{"formula": "Ru3Te5", "sg": "Cmc2_1", "xc": "r²SCAN+rVV10", "remark": "the magnetic order is undecided", "magnetic moment per atom [μB/atom]": 0.02}
{"formula": "MgSc3GeN5", "sg": "Cm", "xc": "r²SCAN", "magnetic moment per atom [μB/atom]": 0.00}
{"formula": "SiAs2S5", "sg": "P-1", "xc": "r²SCAN+rVV10", "magnetic moment per atom [μB/atom]": 0.00}
{"formula": "GeSbAsSe5", "sg": "P2_12_12_1", "xc": "r²SCAN+rVV10", "magnetic moment per atom [μB/atom]": 0.00}
{"formula": "Cu5Se3", "sg": "P2_1", "xc": "r²SCAN+rVV10", "remark": "the magnetic order is undecided", "magnetic moment per atom [μB/atom]": 0.07}
{"formula": "Cu2PtRuO5", "sg": "P2/m", "xc": "r²SCAN", "remark": "the magnetic order is undecided", "magnetic moment per atom [μB/atom]": 0.06}
{"formula": "CrNi2Ga2", "sg": "Pm", "xc": "r²SCAN", "magnetic moment per atom [μB/atom]": 0.00}
{"formula": "YNiRuIrPdZn", "sg": "Pm", "xc": "r²SCAN", "remark": "the magnetic order is undecided", "magnetic moment per atom [μB/atom]": 0.00}
{"formula": "In2SbTe5", "sg": "I4/mmm", "xc": "r²SCAN+rVV10", "magnetic moment per atom [μB/atom]": 0.00}
{"formula": "La2FeRhTe6", "sg": "Pmn2_1", "xc": "r²SCAN+rVV10", "magnetic moment per atom [μB/atom]": 0.32}
{"formula": "Ca5Si2", "sg": "Pbam", "xc": "r²SCAN", "magnetic moment per atom [μB/atom]": 0.00}
{"formula": "Li10MnVO7", "sg": "P3m1", "xc": "r²SCAN+U", "magnetic moment per atom [μB/atom]": 0.00}